- HfZrCGe in P-6m2, neutral missing Zr atom, periodic cell with 32 atoms: r2SCAN mean density of states in a window of roughly ±0.4 eV centred on E_F 0.298 states/eV per atom